DFT results

NH₂- and NH-covered beta-phase Si₃N₄(0001) (6.0 and 6.0 per nm², respectively), surface N atom (bonded to 2 H and 2 Si; donating 2 H bonds to N; 1.4 Å below the adsorbate-free surface's top heavy atom) beside intact adsorbed TiI4, coverage 0.67 per nm² by r²SCAN+rVV10 (remark: a bond of the surface opens) → d_min(N–H) 1.04 Å, longest N–H bond length 1.05 Å, d_min(N–Si) 1.82 Å, longest N–Si bond length 1.84 Å, shortest donated H···N hydrogen-bond length 1.92 Å